According to HSE06@PBE, Hf3Si3N8 (Pm) (with the lattice vectors of Ge3Si3N8) (remark: doubtful: a control may not isolate what it is meant to, or may not be quite as described) has a calculated E_gap of 2.62 eV.
According to PBE0, Hg4Te3Se (P-43m) has a calculated E_gap of 0.77 eV.
At the SevenNet-l3i5 (machine-learned potential) level, AuNiSn2 (P3m1) shows a Hill shear modulus of 21.66 GPa, an aggregate Young's modulus Y (VRH) of 60.18 GPa, an elastic stiffness constant C11 of 116.8 GPa, an elastic stiffness constant C12 of 81.31 GPa, an elastic stiffness constant C13 of 73.81 GPa and an elastic stiffness constant C33 of 121.0 GPa.
According to DFT (LDA), Hg3S2Se (P3m1) (remark: doubtful) has a Hill shear modulus of 14.62 GPa, an aggregate Young's modulus Y (VRH) of 40.73 GPa, an elastic stiffness constant C11 of 87.93 GPa, an elastic stiffness constant C12 of 53.56 GPa, an elastic stiffness constant C13 of 47.17 GPa and an elastic stiffness constant C33 of 96.68 GPa.
At the DFT (LDA) level, Sn5In (F222) ((001) biaxial strain, ε = +2%) shows a density of states within about 0.2 eV of the Fermi energy of 0.528 states/eV per atom.
According to DFT-PBE, a sheet of La2C2IBr has a density of states within about 0.2 eV of the Fermi energy of 0.343 states/eV per atom.
At the PBE+D3(BJ) level, HfSSe (P21/m) shows a shortest Hf nearest-neighbour distance of 2.530 Å and a maximum distance from Hf to its first-shell neighbors of 2.674 Å.
At the DFT-PBE level, Sb4GaVO10 (Cm) shows a cell volume per atom of 15.4 A^3/atom.
According to rigid-ion Morse (force field), anatase-type SnO2 (I4_1/amd) (+2.4% biaxial strain in (001), no Poisson relaxation) has a strain energy of 20.58 meV per atom and a half-trace of the in-plane stress tensor (compression negative) of 9.672 GPa.
At the GW (G0W0@PBE) level, ordered In0.5Al0.5N (P3m1) (under 6 GPa) shows a calculated lowest direct bandgap of 1.881 eV. In experiments on In0.5Al0.5N (alloy, wurtzite, P63mc), the optical gap is 2.56 eV (film, sputtered on sapphire, degenerate n-type 10^20-10^21 cm-3, Burstein-Moss shifted).
According to PBE+D3(BJ), MoO3 (Ama2) has a mass per unit volume of 3.877 g/cm^3, an average nearest-neighbor distance ⟨d_NN⟩ of 1.744 Å, a b-axis length of 9.280 Å and a mean Mo-site bond distance (CN = 4) of 1.790 Å. Experiment gives MoO3 (Pnma) a density of 4.69 g/cm³ (298 K).
At the DFT-HSE06 level, BaHfTi2O7 (Imma) (at 8 GPa) shows a calculated lowest direct bandgap of 4.184 eV.
According to DFT-PBEsol, ZrYS2 (R-3m) has a density of states within about 0.2 eV of the Fermi energy of 0.483 states/eV per atom and an average Fermi velocity of 7.192 10⁵ m/s.
According to PBE+D3(BJ), VScAs2Br2 (Pm) (ε_[010] = +1%, uniaxial) has a cell volume per atom of 22.9 A^3/atom.
At the DFT-PBE level, rock-salt CeN shows a mass per unit volume of 7.943 g/cm^3, an average nearest-neighbor distance ⟨d_NN⟩ of 2.526 Å, a unit-cell edge length a of 5.051 Å and a mean Ce-site bond distance (CN = 6) of 2.526 Å. In the lab, it shows a density of 7.89 g/cm³ and a = 5.01 Å (NaCl type, structure type probable).
At the DFT-HSE06 level, ordered Sn0.1Si0.4Ge0.5 (I-4m2) ((001) biaxial strain, ε = -3.6%) shows a calculated lowest direct bandgap of 0.941 eV.
According to DFT-PBE, LaAu3SiAl (P2/m) (ε_[100] = -4.5%, uniaxial) has a unit-cell edge length a of 5.160 Å, a b-axis length of 4.524 Å, a lattice constant c of 5.662 Å, a mass per unit volume of 10.99 g/cm^3, an average nearest-neighbor distance ⟨d_NN⟩ of 2.753 Å and a shortest La nearest-neighbour distance of 3.155 Å.
According to r2SCAN+SOC, GaBi (Pm-3m) has a formation enthalpy of 0.26 eV atom⁻¹.
According to PBE+U, TlV3O2F6 (P21/c) has a maximum site-projected spin moment of 1.950 Bohr magnetons.
At the DFT-PBEsol level, HfSi5N8 (Pm) (+1.2% biaxial strain in the (001) plane) shows a unit-cell edge length a of 7.865 Å, a b-axis length of 3.022 Å, a lattice constant c of 7.785 Å, a mass per unit volume of 4.410 g/cm^3, an average nearest-neighbor distance ⟨d_NN⟩ of 1.758 Å and a shortest N nearest-neighbour distance of 1.691 Å.
According to DFT-PBE, TiAlNb5Ru7 (Amm2) (+2% uniaxial strain along [010]) has a maximum distance from Nb to its first-shell neighbors of 3.349 Å and a strain averaged over the two transverse directions of -0.675 %.
At the MACE-MPA-0 (machine-learned potential) level, ordered CuS0.5Se0.5 (P3m1) (+1.5% uniaxial deformation along [0001], cell otherwise fixed) shows a strain energy of 1.625 meV per atom and a σ_uniaxial (tensile > 0) of 1.823 GPa.
According to PET-OMat-S (machine-learned potential), VWN2 (P63/mmc) has a bulk modulus K of 362 GPa.
According to DFT-PBEsol, In2SbBi (R3m) (remark: without LO-TO splitting) has a highest Γ-point phonon frequency of 165 cm^-1.